Computed values

Task: estimate the PBEsol on r²SCAN geometries result for W diffusion by exchange with a vacancy in cubic Al3Sc (Pm-3m) (on the Al sublattice, in a pair with one Al vacancy) (remark: not checked against measurements).
Answer: binding energy of the solute–vacancy pair (positive values mean binding) 0.13 eV

Q: What does r²SCAN give for Pt migration by the vacancy mechanism in ZrN (Fm-3m) (on N's site, paired with a vacancy of N) (remark: not checked against measurements)?
A: The binding energy of the solute–vacancy pair (positive values mean binding) is 0.03 eV.

Task: estimate the RPBE on r²SCAN geometries result for Ag diffusion by exchange with a vacancy in tetragonal TiAlN2 (I41/amd) (atomically ordered alloy, impurity substituting for nitrogen and paired with a vacant nitrogen site) (remark: not checked against measurements).
Answer: binding energy of the solute–vacancy pair (positive values mean binding) 0.97 eV

Q: What does optB86b-vdW on r²SCAN geometries give for Cu migration by the vacancy mechanism in RuAl (Pm-3m) (on Ru's site, paired with a vacancy of Ru) (remark: not checked against measurements)?
A: The binding energy of the solute–vacancy pair (positive values mean binding) is 0.20 eV.

Q: What does optB86b-vdW on r²SCAN geometries give for Ru migration by the vacancy mechanism in Ti2AlC (P63/mmc) (on Al's site, paired with a vacancy of Al) (remark: not checked against measurements)?
A: The binding energy of the solute–vacancy pair (positive values mean binding) is 0.28 eV.

Q: What does PBEsol on r²SCAN geometries give for Co diffusion by exchange with a vacancy in tetragonal Nb4N3 (I4/mmm) (on the Nb sublattice, in a pair with one Nb vacancy) (remark: not checked against measurements)?
A: The binding energy of the solute–vacancy pair (positive values mean binding) is 0.04 eV.

Q: What does RPBE on r²SCAN geometries give for Ta diffusion by exchange with a vacancy in cubic NiAl (Pm-3m) (on the Al sublattice, in a pair with one Al vacancy) (remark: not checked against measurements)?
A: The binding energy of the solute–vacancy pair (positive values mean binding) is 0.31 eV.

Q: What does PBEsol on r²SCAN geometries give for Cu diffusion by exchange with a vacancy in cubic TiC (Fm-3m) (on the Ti sublattice, in a pair with one Ti vacancy) (remark: not checked against measurements)?
A: The binding energy of the solute–vacancy pair (positive values mean binding) is 2.00 eV.

Q: What does PBEsol on r²SCAN geometries give for Ag diffusion by exchange with a vacancy in trigonal Nb2N (P-31m) (on the Nb sublattice, in a pair with one Nb vacancy) (remark: not checked against measurements)?
A: The binding energy of the solute–vacancy pair (positive values mean binding) is 0.33 eV.

Q: What does r²SCAN give for Ru diffusion by exchange with a vacancy in orthorhombic TiSi2 (Fddd) (substituting for Ti, as a complex with a vacant Ti site, axes ordered a < b < c) (remark: not checked against measurements)?
A: The binding energy of the solute–vacancy pair (positive values mean binding) is 0.40 eV.

Q: What does PBEsol on r²SCAN geometries give for Cu migration by the vacancy mechanism in NiSi (Pnma) (on Ni's site, paired with a vacancy of Ni, axes b < a < c) (remark: not checked against measurements)?
A: The binding energy of the solute–vacancy pair (positive values mean binding) is 0.11 eV.

Q: What does PBEsol on r²SCAN geometries give for W diffusion by exchange with a vacancy in hexagonal ZrB2 (P6/mmm) (on the Zr sublattice, in a pair with one Zr vacancy) (remark: not checked against measurements; may not be converged with the cell's size)?
A: The binding energy of the solute–vacancy pair (positive values mean binding) is 0.68 eV.

Task: estimate the PBEsol on r²SCAN geometries result for Cr migration by the vacancy mechanism in CuAl2 (I4/mcm) (on Al's site, paired with a vacancy of Al) (remark: not checked against measurements).
Answer: binding energy of the solute–vacancy pair (positive values mean binding) 0.33 eV

Task: estimate the r²SCAN result for Ru diffusion by exchange with a vacancy in hexagonal TiB2 (P6/mmm) (on the Ti sublattice, in a pair with one Ti vacancy) (remark: not checked against measurements; may not be converged with the cell's size).
Answer: binding energy of the solute–vacancy pair (positive values mean binding) 0.75 eV

Q: What does RPBE on r²SCAN geometries give for Cu diffusion by exchange with a vacancy in hexagonal NbB2 (P6/mmm) (on the Nb sublattice, in a pair with one Nb vacancy) (remark: not checked against measurements)?
A: The binding energy of the solute–vacancy pair (positive values mean binding) is 0.10 eV.

Task: estimate the PBEsol on r²SCAN geometries result for Ru migration by the vacancy mechanism in NbN (P-6m2) (on N's site, paired with a vacancy of N) (remark: not checked against measurements; may not be converged with the cell's size).
Answer: binding energy of the solute–vacancy pair (positive values mean binding) 1.89 eV

Task: estimate the RPBE on r²SCAN geometries result for Au diffusion by exchange with a vacancy in tetragonal WSi2 (I4/mmm) (on the Si sublattice, in a pair with one Si vacancy) (remark: not checked against measurements; may not be converged with the cell's size).
Answer: binding energy of the solute–vacancy pair (positive values mean binding) -0.16 eV

Q: What does r²SCAN give for Mo migration by the vacancy mechanism in RuTi (Pm-3m) (on Ti's site, paired with a vacancy of Ti) (remark: not checked against measurements)?
A: The binding energy of the solute–vacancy pair (positive values mean binding) is 0.34 eV.

Q: What does optB86b-vdW on r²SCAN geometries give for Co diffusion by exchange with a vacancy in hexagonal Ti2AlN (P63/mmc) (on the Al sublattice, in a pair with one Al vacancy) (remark: not checked against measurements)?
A: The binding energy of the solute–vacancy pair (positive values mean binding) is -0.05 eV.

Q: What does RPBE on r²SCAN geometries give for Al diffusion by exchange with a vacancy in tetragonal Ti2N (P42/mnm) (on the Ti sublattice, in a pair with one Ti vacancy) (remark: not checked against measurements)?
A: The binding energy of the solute–vacancy pair (positive values mean binding) is 0.27 eV.

Q: What does RPBE on r²SCAN geometries give for Ru diffusion by exchange with a vacancy in cubic TaC (Fm-3m) (on the Ta sublattice, in a pair with one Ta vacancy) (remark: not checked against measurements)?
A: The binding energy of the solute–vacancy pair (positive values mean binding) is 0.24 eV.

Task: estimate the optB86b-vdW on r²SCAN geometries result for Ag diffusion by exchange with a vacancy in tetragonal TiAl3 (I4/mmm) (on the Al sublattice, in a pair with one Al vacancy) (remark: not checked against measurements; the host rearranges differently round the pair and the lone vacancy).
Answer: binding energy of the solute–vacancy pair (positive values mean binding) 0.34 eV

Task: estimate the r²SCAN result for Au diffusion by exchange with a vacancy in trigonal Ta2N (P-31m) (on the Ta sublattice, in a pair with one Ta vacancy) (remark: not checked against measurements).
Answer: binding energy of the solute–vacancy pair (positive values mean binding) 0.78 eV

Task: estimate the r²SCAN result for Co diffusion by exchange with a vacancy in hexagonal MoC (P-6m2) (on the C sublattice, in a pair with one C vacancy) (remark: not checked against measurements).
Answer: binding energy of the solute–vacancy pair (positive values mean binding) 0.74 eV